Simulation summary

crystal; case; theory; remark; binding energy (positive if bound) relative to a free N atom (Fermi level at mid-gap of amorphous HfO2) [eV]
O vacancy with added N near the amorphous HfO₂/amorphous SiO₂ interface; 1.2 Å deep in a-HfO₂, measured from interface 1; HISS; "one site in one model; a nearby site is lower; a lower state of another sort isn't counted; a lower structure may be missing; not checked against measurements"; 4.09